DFT results

formula & space group & case & experimental value & method & result \\
\hline
ReTcZn & P$\bar{3}$m1 & nonmagnetic calculation & - & DFT (r2SCAN) & crystal density 13.44 g cm⁻³; atomization energy per atom 5.12 eV/atom; N(E$_F$) 0.561 per eV per atom \\
Os$_2$Be$_7$Si$_2$B & R3m & - & - & DFT (r2SCAN) & crystal density 7.85 g cm⁻³; formation energy with respect to competing phases 88 meV per atom; atomization energy per atom 5.12 eV/atom; N(E$_F$) 0.17 per eV per atom \\
FeOCl-type ZrNBr & - & - & - & r2SCAN+rVV10 & crystal density 4.76 g cm⁻³; formation energy with respect to competing phases 42 meV per atom; atomization energy per atom 5.97 eV/atom \\
Na$_2$CoS$_2$ & Ibam & - & - & DFT (r2SCAN) & crystal density 2.78 g cm⁻³; formation energy with respect to competing phases 1 meV per atom; atomization energy per atom 3.54 eV/atom \\
TlSbTe$_2$ & R$\bar{3}$m & - & density 7.34 g/cm³ (X-ray density) & DFT (r2SCAN) & crystal density 7.05 g cm⁻³; atomization energy per atom 2.54 eV/atom \\
Na$_2$B$_3$C$_3$ & P$\bar{6}$2m & - & - & DFT (r2SCAN) & crystal density 2.27 g cm⁻³; formation energy with respect to competing phases 102 meV per atom; atomization energy per atom 5.50 eV/atom; N(E$_F$) 0.23 per eV per atom \\
Ir$_3$InPbS$_2$ & R$\bar{3}$m & - & - & DFT-PBE & crystal density 11.93 g cm⁻³; formation energy with respect to competing phases 102 meV per atom; atomization energy per atom 4.98 eV/atom \\
LiLuTl$_2$ & P4/mmm & - & - & DFT (r2SCAN) & crystal density 10.46 g cm⁻³; formation energy with respect to competing phases -29 meV per atom; atomization energy per atom 2.85 eV/atom; N(E$_F$) 0.33 per eV per atom \\